Simulation summary

When He trapped at a vacancy of Si in titanium disilicide (Cmcm) (the lowest of the inequivalent Si sites, He next to 6 Ti and 6 Si) is calculated with r²SCAN (remark: not checked against measurements), the ZPE-uncorrected E_bind(He_i–vacancy) with attraction taken as positive is 2.37 eV and the binding energy E_b between the vacancy and the He interstitial (zero-point vibrations included, positive if binding is favourable) is 2.43 eV. We ran RPBE on rescaled r2SCAN geometries on He trapped at a vacancy of Co in cobalt monosilicide (P2₁3) (He next to 7 Si and 6 Co) (remark: not checked against measurements) and found that its ZPE-uncorrected E_bind(He_i–vacancy) with attraction taken as positive is 3.57 eV and its zero-point-corrected vacancy binding energy E_bind of interstitial He (ZPE from r2SCAN, positive when binding is favorable) is 3.56 eV.